1. Mg2In7 (0001) (space group P-31m), 14.6 Å slab: WC (remark: doubtful: the k-mesh, or the interpolation on it, may be too coarse) density of states N(E) averaged over approximately E_F ± 0.2 eV 0.423 states/eV per atom
2. NpRh2Ge2 (space group I4/mmm): r²SCAN+SOC density of states N(E) averaged over approximately E_F ± 0.2 eV 0.665 states/eV per atom, maximum site-projected spin moment 3.725 Bohr magnetons, max. abs. orbital moment on a single atom 1.593 Bohr magnetons
3. ThAu2Si2 (space group I4/mmm): r²SCAN+SOC density of states N(E) averaged over approximately E_F ± 0.2 eV 0.283 states/eV per atom
4. Hf2Zr3C2N3 (1 1 0) (space group I4/mmm), 4.6 Å slab: DFT (r2SCAN) density of states N(E) averaged over approximately E_F ± 0.2 eV 0.402 states/eV per atom